With PBEsol, we obtain for Lu₂O₇Zr₂ (C2/m) a hole eff. mass (directional harmonic avg.) of 1.866 m_0. With rev-vdW-DF2, we obtain for ordered ZnW₀.₅Mo₀.₅N₂ (P6̄m2) (remark: doubtful: the gap is so narrow that the bands may be inverted) a hole eff. mass (directional harmonic avg.) of 0.768 m_0. With r2SCAN, we obtain for ordered Mg₀.₂₅Cd₀.₇₅Te₀.₂₅Se₀.₇₅ (R3m) a hole eff. mass (directional harmonic avg.) of 0.324 m_0, a modulus of rigidity (Hill average) of 15.16 GPa, a Hill-averaged Young's modulus of 41.16 GPa, an energy of mixing ΔE_mix (reference states: MgCd₃Te₄ and MgCd₃Se₄, both in space group P4̄3m) of 12.27 meV per atom, a Poisson's ratio (Voigt–Reuss–Hill average) of 0.357 and a longitudinal wave velocity of the polycrystalline aggregate of 3.673 km s⁻¹. With LDA, we obtain for ordered YCd₀.₅Mg₀.₅AsO (P4̄m2) a hole eff. mass (directional harmonic avg.) of 0.389 m_0. With PBEsol, we obtain for AsB₅Bi₂P₂ (P1) a hole eff. mass (directional harmonic avg.) of 0.357 m_0, a modulus of rigidity (Hill average) of 107.7 GPa, a Hill-averaged Young's modulus of 251.0 GPa, a highest Γ-point phonon frequency of the simulation cell of 744.4 cm^-1, a Poisson's ratio (Voigt–Reuss–Hill average) of 0.165 and a longitudinal wave velocity of the polycrystalline aggregate of 6.283 km s⁻¹. Calculations on GeO₄Zn₂ (R3̄) with PBEsol (remark: doubtful) yield a hole eff. mass (directional harmonic avg.) of 3.502 m_0. With r2SCAN, we obtain for ordered SrNa₂Se₀.₅S₁.₅ (Cm) (remark: doubtful) a hole eff. mass (directional harmonic avg.) of 1.089 m_0. With PBEsol, we obtain for HgAl2Te2Se2 (P1) (remark: doubtful) a hole eff. mass (directional harmonic avg.) of 0.777 m_0.